First-principles data

crystal; space group; theory; shear modulus of elasticity [GPa]; Young's modulus [GPa]
TaFeBa₄O₈; Cmmm; r2SCAN+U; 53; 137
Zn₂AgBO₄; I4̄2m; DFT-r2SCAN; 49; 133
lithium chromate; Pmn2₁; DFT-r2SCAN; 17; 43
ordered Mg₀.₂₅Hg₀.₇₅Te; P4̄3m; r2SCAN+rVV10; 13; 36
AlZnSbTe; R3m; r2SCAN+rVV10; 29; 73
Ti3NbO8; P2/m; DFT-r2SCAN; 107; 276
LaSr₂Si₄; Immm; DFT-r2SCAN; 42; 101
VLi₃Cl₆; C2; DFT-r2SCAN; 13; 31
KPt4Ge2; P42/mnm; DFT-r2SCAN; 54; 145
Ga₃Y₂; I4/mmm; DFT-r2SCAN; 26; 69
Ga₄Co₂Tc; P4/mmm; DFT-r2SCAN; 73; 190
Te2O5; P21; DFT-r2SCAN; 45; 106
Ga₃Fe₂Mn₄; P3̄m1; DFT-r2SCAN; 45; 118
Pr4GeSbTe2; P2/m; r2SCAN+rVV10; 37; 92
Zn₂BaO₃; Pna2₁; DFT-r2SCAN; 32; 85
Fe2Pd5; C2/c; DFT-r2SCAN; 51; 138
MgCdTe2; R3m; DFT-r2SCAN; 14; 37
ScInTe3; R3m; r2SCAN+rVV10; 17; 42
SrSiTeO₆; P312; DFT-r2SCAN; 64; 163
GaIrSc₂; Fm3̄m; DFT-r2SCAN; 51; 135
RhNi₃Zr₄; Pmm2; DFT-r2SCAN; 33; 93
Ir₂CaSi₂; I4/mmm; DFT-r2SCAN; 101; 247
Sc₃Se₃S; Pm3̄m; r2SCAN+rVV10; 57; 140
Bi₈Pt₃Co; P2/m; r2SCAN+rVV10; 37; 98